Simulation summary

With r²SCAN, we obtain for GdScS3 (Pnma) a NN Sc–S separation of 2.54 Å and a NN Gd–S separation of 2.76 Å.
With r²SCAN, we obtain for Bi2GdIO4 (P4/mmm, #123) (temperature: 600 K) a v_median of heat carriers along the axis of largest κ of 1.7 km s⁻¹ and a median lifetime of phonons carrying heat along the best-conducting direction of 4.4 ps.
With r²SCAN, we obtain for B2Ir3La (P6/mmm, #191) an a-axis resistivity at 300 K of 63 micro-ohm cm and a c-axis resistivity at 300 K of 37 micro-ohm cm.
Calculations on TiPN3 (Amm2) with r²SCAN yield a titanium phonon band centre of 321 cm-1, a phosphorus phonon band centre of 538 cm-1 and a nitrogen phonon band centre of 587 cm-1.
With r2SCAN+U, we obtain for Cr2SiO4 (chromous orthosilicate) (Fddd, #70) (temperature: 300 K) a median velocity of phonons carrying heat along the worst-conducting direction of 2.2 km s⁻¹ and a median lifetime of heat-carrying phonons along the direction of lowest thermal conductivity of 15 ps.
With r²SCAN, we obtain for O6PtRu2 (P-3m1, #164) a lattice vibrational free energy at 50 K of 77 meV per atom, a lattice vibrational free energy at 100 K of 76 meV per atom, a lattice vibrational free energy at 200 K of 69 meV per atom, a lattice vibrational free energy at 298 K of 57 meV per atom, a lattice vibrational free energy at 600 K of -16 meV per atom and a lattice vibrational free energy at 1000 K of -167 meV per atom.
With r2SCAN and r2SCAN+rVV10, we obtain for AgCd2GaSe4 (I-42m, #121) (remark: signs depend on the cell's orientation) an EO coefficient r41 of 3.87 pm/V and an EO coefficient r63 of 3.43 pm/V.
With r2SCAN + spin-orbit coupling, we obtain for C2CoLa (Cc, #9) (remark: The undoped crystal's own electrons and holes change the coefficient by 10 μV/K or more up to 10²⁰ per cm³ at 300 K, up to 10²¹ at 600 K and up to 10²¹ at 900 K, and the second set's often at heavier doping and lower temperature too. Those values, of which some even have their sign reversed, hang on the gap, and on giving electrons and holes the same relaxation time. r2SCAN usually makes a gap too narrow. HSE06 gives these bands a gap of 0.31 eV) a σ/τ (undoped, 300 K) of 3.6 ×10¹⁸ per Ω m s, a σ/τ (undoped, 600 K) of 10 ×10¹⁸ per Ω m s and a σ/τ (undoped, 900 K) of 17 ×10¹⁸ per Ω m s.